Computed values

Sr2HfTiO6 (Amm2) (-4.5% uniaxial strain along [010], other dimensions held) was studied in PBEsol (remark: doubtful), where its harmonic average of the effective mass of holes over crystal directions equals 1.380 m₀ and its total energy per atom referenced to zero strain equals 25.97 meV/atom.